Q: What does r²SCAN+U give for RbRaUO$_4$ (I4mm)?
A: The net magnetic moment μ is 0.00 Bohr magnetons per atom.

Q: What does r²SCAN+U give for MgNiGeO$_4$ (Imma)?
A: The net magnetic moment μ is 0.00 Bohr magnetons per atom.